crystal & symmetry & functional & nearest neighbours (Ru–Al) [Å] \\
\hline
RuAl2 & Fddd & r²SCAN & 2.57 \\